First-principles data

We ran ωB97M-V/SMD//B3LYP-D4 on the aqueous cleavage of the Ge-O bond of Ge(OH)3-OGe(OH)3 (a cluster model of GeO2) by acid hydrolysis with H3O⁺ (1 further explicit water, etchant at 1 mol/L, associative path) (remark: this method missed its lab check; with so few waters the separated reactants lie too high, so the etchant seems too reactive) and found that its relative electronic energy of the pre-reactive complex (separated reactants set to zero) is -57.7 kJ mol⁻¹, its electronic energy of the Ge–O bond-forming first transition state with respect to the separated reactants is -34.0 kJ mol⁻¹, its electronic energy of intermediate 1 (adduct) referenced to the infinitely separated reactants is -38.9 kJ mol⁻¹, its ΔE(TS2, H transfer) relative to separated reactants is -18.3 kJ mol⁻¹, its electronic energy ΔE of intermediate 2 (adduct) referenced to the free reactants is -26.4 kJ mol⁻¹ and its relative electronic energy of TS3 (Ge–O scission with H transfer, separated reactants = 0) is -9.8 kJ mol⁻¹.
When the aqueous cleavage of the Si-N bond of Si(OSiH3)2(OH)-NHSiH3 (a cluster model of silicon oxynitride) by HF (3 further explicit waters, etchant at 1 mol/L, associative path) is calculated with ωB97M-V/SMD//B3LYP-D4 (remark: this method missed its lab check), the relative electronic energy of the pre-reactive complex (separated reactants set to zero) is -33.2 kJ mol⁻¹.
When Si–Si bond rupture in aqueous medium with HF as the etching species (silicon represented by the cluster SiH(SiH3)2–SiH3) (direct mechanism with no adduct intermediate, 2 additional explicit waters, etchant concentration 1 mol/L) is calculated with ωB97M-V/SMD//B3LYP-D4 (remark: this method missed its lab check), the relative electronic energy of the pre-reactive complex (separated reactants set to zero) is -18.2 kJ mol⁻¹, the electronic energy of the transition state relative to the separated reactants (Si-F forms, Si-Si breaks and 3 H transfers) is 82.3 kJ/mol and the E_elec(PC) rel. to isolated reactants is -87.1 kJ mol⁻¹.
When the aqueous oxidation of the Si-Si bond of SiF3-SiH3 (a cluster model of silicon) by ClO⁻ (3 further explicit waters, etchant at 1 mol/L, multistep oxidation) is calculated with ωB97M-V/SMD//B3LYP-D4 (remark: this method missed its lab check), the relative electronic energy of the pre-reactive complex (separated reactants set to zero) is -32.9 kJ mol⁻¹, the electronic energy of the intermediate adduct with respect to the isolated reactants is -96.7 kJ mol⁻¹, the electronic energy of the second transition state relative to the separated reactants (2 Si-O bonds form, Si-Si breaks, O-Cl breaks and 2 H transfers) is -31.1 kJ/mol and the E_elec(PC) rel. to isolated reactants is -588.2 kJ mol⁻¹.
We ran ωB97M-V/SMD//B3LYP-D4 on the wet-etch step in which HCl in water breaks the Ti-O bond of the TiO2 cluster model Ti(OH)3-OTi(OH)3 (3 additional explicit water molecules, 1 M preassociated etchant, incoming ligand binds to the metal first) (remark: this method missed its lab check; includes the metal's uptake of water; the metal may hold too few waters; forms with a further bridge, which can be much lower, were left out) and found that its relative electronic energy of the pre-reactive complex (separated reactants set to zero) is -109.7 kJ mol⁻¹, its electronic energy of the Ti–Cl bond-forming first transition state with respect to the separated reactants is -98.3 kJ mol⁻¹, its electronic energy, with respect to the isolated reactants, of the intermediate with the bond unbroken and a new group other than H2O bound to the metal centre is -107.5 kJ mol⁻¹, its second-step (Ti–O bond scission) transition-state electronic energy relative to the reactants at infinite separation is -74.4 kJ mol⁻¹ and its E_elec(PC) rel. to isolated reactants is -79.1 kJ mol⁻¹.
We ran ωB97M-V/SMD//B3LYP-D4 on the splitting of the Hf–N bond of HfF3-NH2 (a molecular model of the oxidised surface of hafnium nitride) on reaction with H3PO4 in water (1 M etchant, 3 more waters treated explicitly, bond from the metal to the incoming group forms first) (remark: this method missed its lab check; includes the metal's uptake of water; the metal may hold too few waters) and found that its relative electronic energy of the pre-reactive complex (separated reactants set to zero) is -250.4 kJ mol⁻¹, its electronic energy of the Hf–O bond-forming first transition state with respect to the separated reactants is -232.1 kJ mol⁻¹, its electronic energy, with respect to the isolated reactants, of the intermediate with the bond unbroken and a new group other than H2O bound to the metal centre is -265.6 kJ mol⁻¹, its second-step (Hf–N bond scission) transition-state electronic energy relative to the reactants at infinite separation is -224.3 kJ mol⁻¹ and its E_elec(PC) rel. to isolated reactants is -290.6 kJ mol⁻¹.
When the cleavage of the Ge–O bond by aqueous HF2⁻ in the Ge(OH)3-OGe(OH)3 cluster model of GeO2 (with 1 more explicit water and 1 M etchant, adduct-forming associative path) is calculated with ωB97M-V/SMD//B3LYP-D4 (remark: this method missed its lab check; with so few waters the separated reactants lie too high, so the etchant seems too reactive), the relative electronic energy of the pre-reactive complex (separated reactants set to zero) is -73.3 kJ mol⁻¹, the electronic energy of the Ge–F bond-forming first transition state with respect to the separated reactants is -56.8 kJ mol⁻¹, the electronic energy of intermediate 1 (adduct) referenced to the infinitely separated reactants is -72.7 kJ mol⁻¹, the ΔE(TS2, H transfer) relative to separated reactants is -66.2 kJ mol⁻¹, the electronic energy ΔE of intermediate 2 (adduct) referenced to the free reactants is -65.4 kJ mol⁻¹ and the electronic energy of TS3 (Ge-O bond cleavage) relative to the separated reactants is -55.1 kJ mol⁻¹.
When the cleavage of the Ti–O bond by aqueous HF2⁻ in the Ti(OH)3-OTi(OH)3 cluster model of TiO2 (1 M etchant, 6 more waters treated explicitly, bond from the metal to the incoming group forms first) is calculated with ωB97M-V/SMD//B3LYP-D4 (remark: this method missed its lab check; includes the metal's uptake of water; the metal may hold too few waters; forms with a further bridge, which can be much lower, were left out), the relative electronic energy of the pre-reactive complex (separated reactants set to zero) is -95.1 kJ mol⁻¹, the electronic energy of the Ti–F bond-forming first transition state with respect to the separated reactants is -89.9 kJ mol⁻¹, the relative electronic energy of IM1 with the bond uncleaved and a new non-water group on the metal center (separated reactants as zero) is -132.0 kJ mol⁻¹, the relative electronic energy of TS2 (Ti–F bond forming, separated reactants = 0) is -108.9 kJ mol⁻¹, the IM2 electronic energy vs. isolated reactants (non-water ligand added to metal, target bond unbroken) is -146.8 kJ mol⁻¹ and the electronic energy of TS3 (Ti-O bond cleavage) relative to the separated reactants is -116.6 kJ mol⁻¹.
We ran ωB97M-V/SMD//B3LYP-D4 on aqueous-phase Si–O bond scission in the SiO2 cluster model SiF3-OSiH3 by CH3COOH (plus 3 explicit H2O, etchant conc. 1 M, proceeding associatively) (remark: this method missed its lab check) and found that its relative electronic energy of the pre-reactive complex (separated reactants set to zero) is -33.0 kJ mol⁻¹, its electronic energy of the Si–O bond-forming first transition state with respect to the separated reactants is -23.8 kJ mol⁻¹, its electronic energy of intermediate 1 (adduct) referenced to the infinitely separated reactants is -46.1 kJ mol⁻¹, its relative electronic energy of TS2 (Si–O bond forming, separated reactants = 0) is -30.0 kJ mol⁻¹, its electronic energy ΔE of intermediate 2 (adduct) referenced to the free reactants is -50.4 kJ mol⁻¹ and its ΔE(TS3) vs. separated reactants (2 H transfers) is -25.7 kJ mol⁻¹.
We ran ωB97M-V/SMD//B3LYP-D4 on the reaction of aqueous HF plus H3O⁺ that breaks the Hf–N bond in a Hf(OH)3-NHHf(OH)3 cluster representing the oxidized surface of hafnium nitride (3 additional explicit water molecules, 1 M preassociated etchant, incoming ligand binds to the metal first) (remark: this method missed its lab check; includes the metal's uptake of water; the metal may hold too few waters; forms with a further bridge, which can be much lower, were left out) and found that its relative electronic energy of the pre-reactive complex (separated reactants set to zero) is -315.5 kJ mol⁻¹, its electronic energy of the Hf–F bond-forming first transition state with respect to the separated reactants is -293.8 kJ mol⁻¹ and its electronic energy of TS2 (Hf-N bond cleavage and H transfer) relative to the separated reactants is -302.4 kJ mol⁻¹.
We ran ωB97M-V/SMD//B3LYP-D4 on the NH3-assisted Si-O hydrolysis step in aqueous etching of SiO2 (modeled by the Si(OSiH3)3-OSiH3 cluster) (plus 3 explicit H2O, etchant conc. 1 M, proceeding associatively) (remark: this method missed its lab check) and found that its relative electronic energy of the pre-reactive complex (separated reactants set to zero) is -31.6 kJ mol⁻¹, its Eel(TS1) − Eel(separated reactants) for Si–O bond formation with H transfer is -10.5 kJ mol⁻¹, its electronic energy of the intermediate adduct with respect to the isolated reactants is -59.8 kJ mol⁻¹, its second-step (Si–O bond scission) transition-state electronic energy relative to the reactants at infinite separation is -16.7 kJ mol⁻¹ and its E_elec(PC) rel. to isolated reactants is -51.0 kJ mol⁻¹.
We ran ωB97M-V/SMD//B3LYP-D4 on the aqueous oxidation of the Si-Si bond of Si(SiH3)2F-SiH3 (a cluster model of silicon) by H2O2 with HF (3 further explicit waters, etchant at 1 mol/L, its parts already together, multistep oxidation) (remark: this method missed its lab check) and found that its relative electronic energy of the pre-reactive complex (separated reactants set to zero) is -33.8 kJ mol⁻¹, its Eel(TS1) − Eel(separated reactants) for Si–O bond formation with H transfer is -2.6 kJ mol⁻¹, its electronic energy of the intermediate adduct with respect to the isolated reactants is -6.1 kJ mol⁻¹, its electronic energy of the second transition state relative to the separated reactants (Si-O forms, Si-Si breaks, O-O breaks and 3 H transfers) is 33.8 kJ/mol and its E_elec(PC) rel. to isolated reactants is -570.4 kJ mol⁻¹.
We ran ωB97M-V/SMD//B3LYP-D4 on Si(CH3)(OH)2–OSiH3 + H3O⁺(aq) (Si–O acid hydrolysis, low-k OSG cluster model) (plus 4 explicit H2O, etchant conc. 1 M, proceeding associatively) (remark: this method missed its lab check; probably too high, as the hydronium must stay beside the bond) and found that its relative electronic energy of the pre-reactive complex (separated reactants set to zero) is -42.0 kJ mol⁻¹, its electronic energy of the first transition state (Si–O bond formation with 2 hydrogen transfers) with respect to the isolated reactants is 14.6 kJ mol⁻¹, its electronic energy of the intermediate adduct with respect to the isolated reactants is 12.9 kJ mol⁻¹, its electronic energy of TS2 (Si-O bond cleavage and H transfer) relative to the separated reactants is 21.1 kJ mol⁻¹ and its E_elec(PC) rel. to isolated reactants is -21.5 kJ mol⁻¹.
We ran ωB97M-V/SMD//B3LYP-D4 on the attack of F⁻(aq) that cleaves the Zr–O linkage in Zr(OSiH3)2(OH)–OSiH3 (a molecular model of zirconium silicate) (1 M etchant, 3 more waters treated explicitly, bond from the metal to the incoming group forms first) (remark: this method missed its lab check; includes the metal's uptake of water; the metal may hold too few waters; forms with a further bridge, which can be much lower, were left out) and found that its relative electronic energy of the pre-reactive complex (separated reactants set to zero) is -116.3 kJ mol⁻¹, its electronic energy of the Zr–F bond-forming first transition state with respect to the separated reactants is -87.2 kJ mol⁻¹, its relative electronic energy of IM1 with the bond uncleaved and a new non-water group on the metal center (separated reactants as zero) is -146.3 kJ mol⁻¹, its Eel(TS2, 2 H transfers) − Eel(separated reactants) is -99.2 kJ mol⁻¹, its IM2 electronic energy vs. isolated reactants (non-water ligand added to metal, target bond unbroken) is -117.2 kJ mol⁻¹ and its electronic energy of TS3 (Zr-O bond cleavage) relative to the separated reactants is -92.1 kJ mol⁻¹.
We ran ωB97M-V/SMD//B3LYP-D4 on the aqueous cleavage of the Si-O bond of Si(OH)2F-OSiH3 (a cluster model of SiO2) by HF (6 further explicit waters, etchant at 1 mol/L, associative path) (remark: this method missed its lab check) and found that its relative electronic energy of the pre-reactive complex (separated reactants set to zero) is -55.1 kJ mol⁻¹, its electronic energy of the Si–F bond-forming first transition state with respect to the separated reactants is -41.1 kJ mol⁻¹, its electronic energy of intermediate 1 (adduct) referenced to the infinitely separated reactants is -68.4 kJ mol⁻¹, its ΔE(TS2, H transfer) relative to separated reactants is -39.5 kJ mol⁻¹, its electronic energy ΔE of intermediate 2 (adduct) referenced to the free reactants is -39.9 kJ mol⁻¹ and its electronic energy of TS3 (Si-O bond cleavage) relative to the separated reactants is -38.9 kJ mol⁻¹.
When the aqueous oxidation of the Ge-H bond of GeH2(GeH3)-H (a cluster model of germanium) by H2O2 with HF (3 further explicit waters, etchant at 1 mol/L, its parts already together, one-step oxidation) is calculated with ωB97M-V/SMD//B3LYP-D4 (remark: this method missed its lab check), the relative electronic energy of the pre-reactive complex (separated reactants set to zero) is -16.2 kJ mol⁻¹ and the E_elec(PC) rel. to isolated reactants is -397.0 kJ mol⁻¹.
When Si–Si bond rupture in aqueous medium with HF as the etching species (silicon represented by the cluster Si(SiH3)(OH)2–SiH3) (plus 6 explicit H2O, etchant conc. 1 M, proceeding associatively) is calculated with ωB97M-V/SMD//B3LYP-D4 (remark: this method missed its lab check), the relative electronic energy of the pre-reactive complex (separated reactants set to zero) is -53.9 kJ mol⁻¹, the electronic energy of the Si–F bond-forming first transition state with respect to the separated reactants is -16.2 kJ mol⁻¹, the electronic energy of intermediate 1 (adduct) referenced to the infinitely separated reactants is -27.7 kJ mol⁻¹, the Eel(INT2, bond cleaved, new group on the center) − Eel(separated reactants) is -18.3 kJ mol⁻¹, the TS3 electronic energy (H transfer, vs. free reactants) is -11.7 kJ mol⁻¹ and the E_elec(PC) rel. to isolated reactants is -169.8 kJ mol⁻¹.
When aqueous-phase oxidation of the Si-Si bond of SiF3-SiF3 (Si cluster model) by H2O2 (3 extra explicit H2O, [etchant] = 1 M, multistep oxidation pathway) is calculated with ωB97M-V/SMD//B3LYP-D4 (remark: this method missed its lab check), the relative electronic energy of the pre-reactive complex (separated reactants set to zero) is -60.2 kJ mol⁻¹, the electronic energy of the Si–O bond-forming first transition state with respect to the separated reactants is -57.8 kJ mol⁻¹, the electronic energy of intermediate 1 (adduct) referenced to the infinitely separated reactants is -66.4 kJ mol⁻¹, the electronic energy of the second transition state relative to the separated reactants is -60.6 kJ/mol, the electronic energy ΔE of intermediate 2 (adduct) referenced to the free reactants is -66.6 kJ mol⁻¹ and the TS3 electronic energy (H transfer, vs. free reactants) is -65.7 kJ mol⁻¹.
We ran ωB97M-V/SMD//B3LYP-D4 on the Si–N bond-breaking reaction between OH⁻ and a cluster mimicking silicon nitride (Si(NH2)3-NH2) under aqueous conditions (plus 4 explicit H2O, etchant conc. 1 M, proceeding associatively) (remark: this method missed its lab check) and found that its relative electronic energy of the pre-reactive complex (separated reactants set to zero) is -40.6 kJ mol⁻¹, its electronic energy of the Si–O bond-forming first transition state with respect to the separated reactants is -4.0 kJ mol⁻¹, its electronic energy of intermediate 1 (adduct) referenced to the infinitely separated reactants is -44.4 kJ mol⁻¹, its ΔE(TS2, H transfer) relative to separated reactants is -37.8 kJ mol⁻¹, its electronic energy ΔE of intermediate 2 (adduct) referenced to the free reactants is -61.4 kJ mol⁻¹ and its electronic energy of TS3 (Si-N bond cleavage) relative to the separated reactants is -48.5 kJ mol⁻¹.
When the aqueous cleavage of the Si-N bond of SiF3-NHSiF3 (a cluster model of silicon nitride) by HF2⁻ (3 further explicit waters, etchant at 1 mol/L, associative path) is calculated with ωB97M-V/SMD//B3LYP-D4 (remark: this method missed its lab check), the relative electronic energy of the pre-reactive complex (separated reactants set to zero) is -37.3 kJ mol⁻¹, the electronic energy of the Si–O bond-forming first transition state with respect to the separated reactants is -37.7 kJ mol⁻¹, the electronic energy of intermediate 1 (adduct) referenced to the infinitely separated reactants is -79.8 kJ mol⁻¹, the Eel(TS2, 2 H transfers) − Eel(separated reactants) is -76.5 kJ mol⁻¹, the electronic energy ΔE of intermediate 2 (adduct) referenced to the free reactants is -93.1 kJ mol⁻¹ and the electronic energy of the third transition state relative to the separated reactants (Si-F forms and 2 H transfers) is -54.3 kJ/mol.
We ran ωB97M-V/SMD//B3LYP-D4 on the cleavage of the In–O bond by aqueous OH⁻ in the In(OH)2(H2O)-OIn(OH)2(H2O) cluster model of In2O3 (extra explicit H2O: 3, etchant: 1 mol/L, reaction type: hydrolysis) (remark: this method missed its lab check; includes the metal's uptake of water; the metal may hold too few waters; forms with a further bridge, which can be much lower, were left out) and found that its relative electronic energy of the pre-reactive complex (separated reactants set to zero) is -152.2 kJ mol⁻¹ and its E_elec(PC) rel. to isolated reactants is -120.8 kJ mol⁻¹.
We ran ωB97M-V/SMD//B3LYP-D4 on the aqueous cleavage of the Si-O bond of Si(OH)2F-OH by acid hydrolysis with H3O⁺ (3 further explicit waters, etchant at 1 mol/L, associative path) (remark: this method missed its lab check; probably too high, as the hydronium must stay beside the bond) and found that its relative electronic energy of the pre-reactive complex (separated reactants set to zero) is -42.8 kJ mol⁻¹, its electronic energy of the Si–O bond-forming first transition state with respect to the separated reactants is -17.3 kJ mol⁻¹, its electronic energy of intermediate 1 (adduct) referenced to the infinitely separated reactants is -24.5 kJ mol⁻¹, its ΔE(TS2, H transfer) relative to separated reactants is -8.5 kJ mol⁻¹, its electronic energy ΔE of intermediate 2 (adduct) referenced to the free reactants is -12.7 kJ mol⁻¹ and its TS3 electronic energy (H transfer, vs. free reactants) is -9.2 kJ mol⁻¹.
When the aqueous-phase hydrolysis of the Zr-O linkage by H3O⁺ in the Zr(OH)3-OZr(OH)3 cluster representing ZrO2 (extra explicit H2O: 4, etchant: 1 mol/L, reaction type: hydrolysis) is calculated with ωB97M-V/SMD//B3LYP-D4 (remark: this method missed its lab check; includes the metal's uptake of water; the metal may hold too few waters; forms with a further bridge, which can be much lower, were left out), the relative electronic energy of the pre-reactive complex (separated reactants set to zero) is -197.8 kJ mol⁻¹, the Eel(TS) − ΣE_el(isolated reactants) for Zr–O cleavage is -140.8 kJ mol⁻¹ and the E_elec(PC) rel. to isolated reactants is -169.9 kJ mol⁻¹.
We ran ωB97M-V/SMD//B3LYP-D4 on aqueous silicon–hydrogen bond oxidation in the Si(SiH3)3–H cluster model of Si with HO2⁻ as the oxidant (oxidation via a stepwise pathway, no additional explicit solvent water, etchant at 1 M) (remark: this method missed its lab check; with so few waters the separated reactants lie too high, so the etchant seems too reactive) and found that its relative electronic energy of the pre-reactive complex (separated reactants set to zero) is -11.1 kJ mol⁻¹, its electronic energy of the intermediate adduct with respect to the isolated reactants is -49.4 kJ mol⁻¹ and its E_elec(PC) rel. to isolated reactants is -464.2 kJ mol⁻¹.